Simulation summary

With r²SCAN with HSE06 band edges, we obtain for substitutional magnesium on the copper site (MgCu) in tetragonal silver copper indium sulfide AgCuIn2S4 (I-42m, tetragonal) (defect formation energy minimized over growth conditions) (remark: further charges may be stable) a formation energy with Fermi level in mid gap of 0.07 eV.